DFT results

Cr3Si-type Nb3Sb, neutral Sb vacancy defect (v(Sb)), 32-atom host supercell by DFT-r2SCAN => density of electronic states g(E) within roughly 0.4 eV on either side of the Fermi level 0.885 states/eV per atom
VW4CN4 (#156) by DFT-HSE06 => density of electronic states g(E) within roughly 0.4 eV on either side of the Fermi level 0.336 states/eV per atom
lithium niobite (#194), Ca dopant on a Li site (Ca(Li)), substituted fraction x = 1/8 by SevenNet-l3i5 (machine-learned potential) => energy of substitution -0.7 eV
Mo5Cr3N8 (Pmm2), neutral Mo vacancy (site 3 of 4), 32-atom cell by DFT-r2SCAN => density of electronic states g(E) within roughly 0.4 eV on either side of the Fermi level 0.476 states/eV per atom
LaMnRuP2 (#119) by MACE-MPA-0 (machine-learned potential) (remark: doubtful: it relaxed to a cell whose proportions differ from the given one's by over 8%) => Voigt–Reuss–Hill shear modulus 40.90 GPa, Hill-averaged Young's modulus 106.4 GPa, elastic stiffness constant C11 188.1 GPa, elastic stiffness constant C12 79.21 GPa, elastic stiffness constant C13 70.83 GPa, elastic stiffness constant C33 79.50 GPa
GdY3C8 (#71) by DFT-PBEsol => net spin moment 0.6 Bohr magnetons per atom
Y8RuCu2, (110) film, about 10 Å thick (on the ordered crystal's own axes), with Gd for the outermost Y by DFT-PBEsol => vacuum work function 3.0 eV
YBiO3 (10-11) (#148), 9.8-Å-thick slab by DFT-PBEsol => ionization energy 5.5 eV
Ba3Ti2PbO9 (#164), N dopant on an O site (N(O)) (next to 2 Ti), substituted fraction x = 1/18 by DFT-PBEsol => net μ_spin per cell 1 μ_B, largest local magnetic moment (spin contribution) 0.618 μ_B
MoFe4 (#87), neutral antisite Fe on the Mo sublattice (Fe(Mo)), 25-site supercell, μ_Mo at the Mo-rich limit by DFT (LDA) (remark: doubtful: it includes the strain energy of another functional's geometry) => formation energy E_f -0.2 eV
LaBi3, (100) film, t_film ≈ 9 Å, surface ∥ parent {110}_tet by DFT-HSE06 => calculated electronic band gap 0.0 eV
Mg15Sb (P-6m2), Ag substituting for Mg (site 2 of 5), 1 in 45 by DFT-PBEsol => energy of substitution -0.4 eV
YScInN3 (P4/nmm), (100) surface, 9.9 Å film by MS0 => ionization energy 3.7 eV
Mg2Pb3S5 (#12), Na dopant on a Mg site (Na(Mg)), substituted fraction x = 1/6 by DFT-HSE06 => calculated largest spacing between adjacent energy levels near the Fermi level 0.876 eV, calculated HOMO-LUMO gap 0.000 eV
SnGe7 (#44), neutral Ge vacancy defect (v(Ge)) (site 5 of 7), 32-atom host supercell by DFT-r2SCAN => density of electronic states g(E) within roughly 0.4 eV on either side of the Fermi level 0.173 states/eV per atom
Ni7Si3 (C2/m) by PET-OMat-S (machine-learned potential) => bulk modulus B 199 GPa
Si7C3Ge4 (#1), Bi dopant on a Si site (Bi(Si)) (site 6 of 7), substituted fraction x = 1/14 by DFT-r2SCAN => unit cell dimension a 3.612 Å, b lattice parameter 6.245 Å, c-axis length 10.83 Å, average of the 3 shortest interatomic distances from the doping site 2.459 Å, change in cell volume per atom 4.536 %
Ru4IrNiAl6 (P4mm) by vdW-DF-cx => density of electronic states g(E) within roughly 0.4 eV on either side of the Fermi level 0.538 states/eV per atom
Li2ZnSi (F-43m), (110) surface, 4.2 Å film by DFT-r2SCAN => vacuum work function 3.1 eV
TaSiP (P4/nmm), (100) surface, 10.2 Å film by DFT-PBEsol => density of electronic states g(E) within roughly 0.2 eV on either side of the Fermi level 0.331 states/eV per atom
Fr2Pd3Te4 (#69), Ba dopant on a Fr site (Ba(Fr)), substituted fraction x = 1/8 by DFT-HSE06 => calculated largest spacing between adjacent energy levels near the Fermi level 1.046 eV, calculated HOMO-LUMO gap 0.000 eV
AgIrAu10 (#2) by DFT-PBEsol => ΔE_f 0.1 eV per atom
TaNiSi (R-3m) by DFT-r2SCAN => ΔE_f -0.2 eV per atom
AgSe2O5 (#2), neutral Cu interstitial defect (Cu(i)), 32-atom host supercell by PBEsol+SOC (remark: doubtful: a label or description may not fit the structure that was computed) => net μ_spin per cell 0.005 μ_B, largest local magnetic moment (spin contribution) 0.014 μ_B
CoNi3Cu2Al6 (#38), Ga dopant on an Al site (Ga(Al)) (next to 6 Al, 2 Cu and 6 Ni), substituted fraction x = 1/12 by DFT-PBEsol => density of electronic states g(E) within roughly 0.4 eV on either side of the Fermi level 0.393 states/eV per atom
Nb8Au (1 1 0) (#139), 20.5-Å-thick slab by HISS (remark: doubtful: it includes the strain energy of another functional's geometry) => surface energy 2.9 J m⁻²
SrCuGe (P4/nmm), Ni substituting for Cu, 1 in 8 by DFT (LDA) => density of electronic states g(E) within roughly 0.4 eV on either side of the Fermi level 0.563 states/eV per atom
SrPdF6 (11-20) (#166), 7.3-Å-thick slab by HISS => calculated E_g^dir 5.631 eV
LaZnRhGe2 (1 0 0) (#119), 8.3-Å-thick slab by DFT-HSE06 => density of electronic states g(E) within roughly 0.2 eV on either side of the Fermi level 0.419 states/eV per atom
HfNi3Zn2 (P-3m1), In substituting for Zn (next to 3 Hf, 8 Ni and 3 Zn), 1 in 12 by DFT-PBEsol (remark: doubtful) => energy of substitution 0.3 eV
ZrTiSe4 (#10), Bi dopant on a Zr site (Bi(Zr)), substituted fraction x = 1/4 by rVV10 => density of electronic states g(E) within roughly 0.4 eV on either side of the Fermi level 0.284 states/eV per atom
RhSn2 (I4/mcm) by DFT-PBEsol => density of electronic states g(E) within roughly 0.4 eV on either side of the Fermi level 0.402 states/eV per atom